Simulation summary

insertion SiHCl3(g) + SiCl2(g) → SiHCl2SiCl3(g) by ωB97X-D3(BJ) -> Hirshfeld charge on the Si at the reaction site in the product 0.25 e
otherwise unpassivated Si(001)-(2×1), reaction GaCH3* → Ga* + CH3* (decomposition of an adsorbed fragment; the group's CH3 moves to a surface Si atom that is two bonds from its site) bridging the two atoms of one dimer (Si and Si), 2.36 nm² cell by r²SCAN+rVV10 (remark: the initial surface has a lower form; the surface rearranged as it relaxed) -> zero-point correction to the reaction energy 0.03 eV
the gas-phase reaction SiH3OC(CF3)(CHC(CF3)(O)) → Hhfac + SiH2, Hhfac: hexafluoroacetylacetone (enol) by r²SCAN+rVV10//PBE0-D3(BJ) (remark: not checked against measurements) -> reaction enthalpy at 298 K 290.5 kJ/mol
clean (0001) surface of ruthenium, reaction C4H10O3P* + H2O → BuPO3H2 + OH* at a full inhibitor layer of butylphosphonic acid (bound by BuPO3H2 → PC4H10O3* + ½ H2; 5.7 per nm²), 1.57 nm² cell by r²SCAN+rVV10 -> H-O distance at the transition state (a bond that the reaction forms) 1.07 Å, O-H distance at the transition state (a bond that the reaction breaks) 1.47 Å, O-Ru distance at the transition state (a bond that the reaction breaks, shorter of two) 2.31 Å, O-Ru distance at the transition state (a bond that the reaction breaks, longer of two) 2.37 Å, lower bound on the transition state's imaginary frequency 419 cm-1, zero-point correction to the transition-state energy (relative to the separated reactants) 0.05 eV
a-SiO2 slab with 4.1 surface OH per nm², TaCl5 adsorbed, 1.45 nm² cell, gas at 10 Pa by transition-state theory on ωB97M-V//r²SCAN+rVV10 (remark: not checked against measurements; one patch of a glass that a learned potential made; the slab has a lower form) -> log10 of the equilibrium fractional coverage by the intact molecule, ignoring reactions (250 °C) -2.4
molybdenum (Mo) (Im-3m, no. 229), W substitutional by r²SCAN + defect scattering theory (remark: spin-orbit coupling would change it) -> residual resistivity in the dilute limit 0.050 μΩ cm per at.%
gas-phase reaction AlEt2 → AlEt + Et by ωB97M(2)//PBE0-D3(BJ) (remark: not checked against measurements) -> bond dissociation enthalpy at 298 K 162.3 kJ/mol
outward hopping of O atoms at the Al3Sc(111) surface with Al/Sc termination, 1.1 O atoms/nm², from its most stable site up to 2.15 Å deep to that on the surface by r²SCAN+rVV10 on rescaled rev-vdW-DF2 geometries (remark: not checked against measurements) -> overall barrier (without zero-point energy) 0.42 eV
gas-phase dissociative ionization e⁻ + MeCN → CH2CN + H⁺ + 2 e⁻, parent molecule: acetonitrile by B2GP-PLYP-D3(BJ)//ωB97X-D3(BJ) (remark: this method's mean absolute error is over its lab check's limit) -> thermochemical threshold energy at 0 K 17.62 eV
N-doped amorphous In-Ga-O (one N_O, In:Ga = 1:2), at an O site originally bonded to Ga at 1.78 Å, In at 2.05 Å, In at 2.12 Å, Fermi level at the conduction band minimum, against ½N2 and ½O2 by HSE06 (relaxed in HSE06) (remark: a learned potential made the glass; not checked against measurements, and a related check on crystals missed; one site in one model) -> formation energy (charge 0) 4.67 eV, formation energy (charge -1) 4.24 eV
reaction Ru(dmbd)* → Ru(CH3C(CH2)C(CH2)CH2)* + H* on Al-terminated RuAl(100), dmbd: 2,3-dimethylbutadiene by harmonic transition-state theory on rev-vdW-DF2 (remark: this method missed its lab check on barriers; the barrier may be too low, as DFT didn't follow the whole path) -> log10 of the forward rate constant in s⁻¹ (200 °C) 4.5, log10 of the forward rate constant in s⁻¹ (300 °C) 5.9, log10 of the forward rate constant in s⁻¹ (400 °C) 6.9, log10 of the backward rate constant in s⁻¹ (300 °C, per site at unit coverages) 9.3
Er-doped layered hexagonal GaN (33.3% of cation sites, layers held flat), stress-free, one quasi-random Ga32Er16N48 cell by DFT (LDA) (remark: not checked against measurements) -> lattice constant a 3.500 Å, lattice constant c 4.688 Å
NH2⁺ formation by elimination of neutral Mo(NH2)3 from gas-phase Mo(NH2)4⁺ by ωB97M-V//ωB97X-D3(BJ) (remark: not checked against measurements) -> dissociation energy at 0 K 8.15 eV
a-HfO2 on a-Al2O3, O atom (bonded to 1 Al at 1.75 Å and 2 Hf at 2.01 to 2.56 Å; 3.1 Å from the defect's centre; 1.3 Å into the amorphous Al2O3 from the interface) at an O vacancy (charge 0; 0.5 Å into the amorphous Al2O3 from the interface) in a stack by HSE06 ΔSCF (remark: atoms' shifts narrowly missed their lab check; one small model of the interface) -> core-level O 1s binding-energy shift (relative to the same atom without the defect) -0.26 eV
the gas-phase dissociation C7F8 → C6F5 + CF3, parent molecule: octafluorotoluene by B2GP-PLYP-D3(BJ)//ωB97X-D3(BJ) (remark: not checked against measurements) -> bond dissociation energy at 0 K 4.58 eV
pristine tungsten (110) substrate, C atom (in C3H9Si; bonded to 3 H and Si) of reacted SiMe3Cl (split into C3H9Si (on W) and Cl (on W)), coverage 0.88 per nm² by PBEsol ΔSCF on r²SCAN+rVV10 geometries (remark: not checked against measurements; other products may be lower) -> core-level C 1s binding-energy shift (relative to C bonded to 3 H and Si in gaseous SiMe3Cl, after adding the adsorbate-free surface's work function) -1.48 eV